{"formula": "Cu2Au2Zn3", "sg": "R-3m, no. 166", "xc": "DFT-r2SCAN", "Bader volume averaged over Cu sites [Å³]": 12.2, "Bader volume averaged over Au sites [Å³]": 19.8, "Bader volume averaged over Zn sites [Å³]": 12.0}
{"formula": "NbMo4Cr", "sg": "P4/mmm, no. 123", "xc": "DFT-r2SCAN", "ω_p [eV]": 5.80, "root mean square (RMS) electron velocity on the Fermi surface [×10⁵ m/s]": 6.76, "interconnect figure of merit ρλ [×10⁻¹⁶ Ω m²]": 11.0, "lowest plasma frequency ω_p [eV]": 5.27, "plasma frequency along the direction where it is highest [eV]": 6.04, "electrical resistivity times electron mean free path (ρ·λ) for transport along the best axis [×10⁻¹⁶ Ω m²]": 10.4}